## Hg2GeSe4 (space group I-4)
r²SCAN+rVV10 results
D_calc: 7.10 g/cm^3
energy relative to competing phases: -13 meV atom⁻¹
cohesive energy Ec: 2.62 eV per atom
measured: density = 7.223 g/cm³ (low-temperature tetragonal, 298 K, calculated from lattice parameters, X-ray)

## Sr2FeUO6 (space group P21/c)
r²SCAN+U results
D_calc: 6.68 g/cm^3
energy relative to competing phases: 19 meV atom⁻¹

## Rb3Ag3Bi2 (space group R-3m)
r²SCAN+rVV10 results
D_calc: 6.11 g/cm^3
energy relative to competing phases: 10 meV atom⁻¹
cohesive energy Ec: 2.43 eV per atom

## CaSb3O7 (space group Pc), spin polarisation off
DFT-r2SCAN results
D_calc: 5.27 g/cm^3
cohesive energy Ec: 4.44 eV per atom

## Sc2SiSe (space group I41/amd)
DFT-r2SCAN results
D_calc: 3.98 g/cm^3
energy relative to competing phases: 52 meV atom⁻¹
cohesive energy Ec: 5.13 eV per atom
DOS at EF: 0.15 per eV per atom

## Sm3InN (space group Pm-3m)
DFT-r2SCAN results
D_calc: 8.01 g/cm^3
energy relative to competing phases: -117 meV atom⁻¹
DOS at EF: 0.36 per eV per atom

## Ca2GeO4 (space group P21/c)
DFT-r2SCAN results
D_calc: 3.94 g/cm^3
energy relative to competing phases: 42 meV atom⁻¹
cohesive energy Ec: 5.53 eV per atom
measured: Ca2GeO4 (α): density = 3.62 g/cm³

## BaCuScTe3 (space group Cmcm)
DFT-r2SCAN results
D_calc: 5.88 g/cm^3
energy relative to competing phases: -23 meV atom⁻¹
cohesive energy Ec: 4.16 eV per atom

## rhombohedral Al4C3 (space group R-3m)
DFT-r2SCAN results
D_calc: 2.98 g/cm^3
energy relative to competing phases: -220 meV atom⁻¹
cohesive energy Ec: 5.54 eV per atom
measured: density = 2.95 g/cm³ (D71)

## MoNi5Cu2 (space group I4/mmm)
DFT-r2SCAN results
D_calc: 9.52 g/cm^3
energy relative to competing phases: 36 meV atom⁻¹
cohesive energy Ec: 4.58 eV per atom
DOS at EF: 0.95 per eV per atom

## Pt5Cu2Ge (space group Cmmm)
DFT-r2SCAN results
D_calc: 17.07 g/cm^3
energy relative to competing phases: 13 meV atom⁻¹
cohesive energy Ec: 5.26 eV per atom
DOS at EF: 0.57 per eV per atom

## InGa2N3 (space group Cmc21)
r²SCAN+rVV10 results
D_calc: 6.55 g/cm^3
energy relative to competing phases: 10 meV atom⁻¹
cohesive energy Ec: 4.37 eV per atom

## MgZrSb (space group I4/mmm)
DFT-r2SCAN results
D_calc: 5.59 g/cm^3
energy relative to competing phases: 48 meV atom⁻¹
cohesive energy Ec: 3.91 eV per atom
DOS at EF: 0.47 per eV per atom

## ScMn6Sn6 (space group P6/mmm)
DFT-r2SCAN results
D_calc: 7.41 g/cm^3
energy relative to competing phases: 3 meV atom⁻¹
DOS at EF: 0.54 per eV per atom

## GeAs4O12 (space group Pbcn)
DFT-r2SCAN results
D_calc: 4.38 g/cm^3
energy relative to competing phases: 49 meV atom⁻¹
cohesive energy Ec: 4.19 eV per atom

## Ba3SrMo4O16 (space group P1)
r²SCAN+U results
D_calc: 4.86 g/cm^3
energy relative to competing phases: 5 meV atom⁻¹

## SbAs3Te6 (space group P21/m)
r²SCAN+rVV10 results
D_calc: 5.90 g/cm^3
energy relative to competing phases: 31 meV atom⁻¹
cohesive energy Ec: 2.71 eV per atom

## Fe3P6O20 (space group C2221)
r²SCAN+U results
D_calc: 2.72 g/cm^3
energy relative to competing phases: 47 meV atom⁻¹

## Nd3AuO (space group Cmcm)
DFT-r2SCAN results
D_calc: 9.04 g/cm^3
energy relative to competing phases: 32 meV atom⁻¹
DOS at EF: 0.81 per eV per atom

## TmTa3C4 (space group Cmmm)
DFT-r2SCAN results
D_calc: 13.35 g/cm^3
energy relative to competing phases: -5 meV atom⁻¹
DOS at EF: 0.27 per eV per atom

## cubic In2Ge2O7
DFT-r2SCAN results
D_calc: 6.98 g/cm^3
energy relative to competing phases: -8 meV atom⁻¹
cohesive energy Ec: 4.76 eV per atom

## Ta5W11 (space group Pm)
DFT-PBEsol results
D_calc: 18.78 g/cm^3
energy relative to competing phases: 22 meV atom⁻¹
DOS at EF: 0.39 per eV per atom

## CdIn2GeSb4 (space group I-42m)
r²SCAN+rVV10 results
D_calc: 5.69 g/cm^3
energy relative to competing phases: 34 meV atom⁻¹
cohesive energy Ec: 2.82 eV per atom

## TiSnO4 (space group Cmmm)
DFT-r2SCAN results
D_calc: 5.67 g/cm^3
energy relative to competing phases: 25 meV atom⁻¹
cohesive energy Ec: 5.79 eV per atom